DFT results

[optB88-vdW] triclinic VSeSN3Cl2 (space group P-1): theoretical bandgap = 0.76 eV
[HSE06] orthorhombic strontium orthogermanate (space group Fddd), (010) surface plane, 5.2 Å thick layer: surface energy γ = 0.58 J/m^2
[LDA] tetragonal ordered MgIn0.8Ga0.2 (space group P4/mmm), V_Mg⁰ (site 3 of 3), 40-atom cell, chemical potentials of the pure elements (remark: doubtful: it includes the strain energy of another functional's geometry): formation energy = 0.68 eV
[LDA] tetragonal YGaAl6N8 (space group P-42m), V_Al⁰ (site 2 of 3), 32-atom cell, chemical potentials of the pure elements (remark: doubtful: it includes the strain energy of another functional's geometry): formation energy = 8.95 eV
[MEAM (force field)] monoclinic Pt5Ni4 (space group C2/m), (001) surface plane, 22.7 Å thick layer: surface energy γ = 1.84 J/m^2
[r2SCAN+D3(BJ)-ATM] Hf2CN4 (space group P-3m1), (10-11) surface, 14.2 Å film: CBM depth below vacuum = 2.74 eV
[MS1] orthorhombic Sr5Zn6 (space group Cmmm), V_Zn⁰ (site 3 of 3), supercell of 33 atoms, under strontium-rich conditions (remark: doubtful: it includes the strain energy of another functional's geometry): formation energy = 0.43 eV
[PET-OMAD-S (machine-learned potential)] Sc6Zn5Si (space group Cmmm), (010) surface, 21.0 Å film: surface energy γ = 1.38 J/m^2
[r2SCAN+rVV10] monoclinic ordered Hf1.5Zr0.5N (space group C2/m), V_Zr⁰, simulation box of 36 atoms: density of states N(E) averaged over approximately EF ± 0.4 eV = 0.599 states/eV per atom
[PBEsol] Li4OsH6 (space group R-3c), Co substituting for Os, 1 in 4: ΔE_sub = 0.85 eV
[HSE06] monoclinic SrSnS2 (space group P2_1/m), (010) surface plane, 10.4 Å thick layer (remark: doubtful: it includes the strain energy of another functional's geometry): surface energy γ = 0.58 J/m^2
[BEEF-vdW] AlB2-type magnesium diboride (space group P6/mmm), Sc_Mg, substituted fraction x = 1/24: ΔE_sub = -2.05 eV
[HSE06] triclinic Li6Nb2O7 (space group P-1) (remark: doubtful: it includes the strain energy of another functional's geometry): ΔEf = -2.38 eV per atom
[optB88-vdW] monoclinic SrCuTaS4 (space group P2_1/m), Pd_Cu, substituted fraction x = 1/4: theoretical E_gap (HOMO-LUMO) = 0.288 eV
[r2SCAN+rVV10] monoclinic Ni7Al3 (space group C2/m): average volume per atom = 11.0 A^3/atom
[vdW-DF3-opt2] cubic MgRuCoGe (space group F-43m): density of states N(E) averaged over approximately EF ± 0.4 eV = 0.701 states/eV per atom